Computed values

Within Boltzmann equation in r2SCAN+rVV10, CrPSe2S2 [C2/m] is found to have a share of the lattice thermal conductivity that is tunnelling between modes at 300 K by the Boltzmann equation in r2SCAN of 1.35 % and a mean width of the phonons, as a share of their frequency, at 300 K by the Boltzmann equation in r2SCAN of 0.83 %.
phosphorus [P-3m1] was studied in r2SCAN+D4, where its density equals 2.39 g/cm³ and its energy above competing phases equals 54 meV/atom. Experimentally, P (phase not stated) has a density of 1.82 g/cm³ (300 K).
Within AMSET (on r2SCAN's bands), Ca2HfO4 [Pbca] is found to have a mobility of electrons in the photodiode of 25.0 cm²/(V s) and a mobility of holes in the photodiode of 2.5 cm²/(V s).
Bi6SeO12 [R-3] was studied in r2SCAN+rVV10, where its volume equals 14.9 Å³ per atom.
a CaGa6Te10(010) slab [C2] was studied in r2SCAN+rVV10, where its surface energy equals 0.45 J/m².
Mg2TeI2 [R-3m] was studied in HSE06+D3, where its calculated least direct gap equals 3.22 eV, its density equals 4.90 g/cm³ and its energy above competing phases equals 12 meV/atom.
Within r2SCAN meta-GGA, Sc3Sb2Se [Immm] is found to have a calculated band gap of 0.00 eV.
a BaAgInSn2(110) slab [I4mm] was studied in r2SCAN meta-GGA, where its work function equals 3.32 eV.
Within HSE06 hybrid DFT, BaPb3Te4 [R-3m] is found to have a calculated band gap of 1.55 eV.
Within r2SCAN meta-GGA, La3NiGa [Pmc2_1] is found to have a formation energy of -0.38 eV per atom.
Within r2SCAN meta-GGA, the (11-22) surface of WCo3 [P-6m2] is found to have a work function of 4.06 eV.
GaAl3O6 [P-1] was studied in HSE06, of the electrons alone, at long wavelengths, where its birefringence equals 0.018 and its refractive index equals 1.757.